Simulation summary

crystal, system, functional, remark, isotropic ¹⁷⁵Lu hyperfine coupling a [MHz], axial ¹⁷⁵Lu hyperfine coupling b (A∥ = a + 2b) [MHz]
monoclinic HfO2, "Lu–Ti complex (Lu_Hf–Ti_Hf), charge +1, spin 1, about C1 symmetry, nucleus: Lu with 7 O at 2.14 to 2.30 Å, part of the defect, 3.88 Å from the atom with the most spin", DD-PBE0 on HSE06 geometries, the isotropic part lacks core polarization, -16.5, -0.45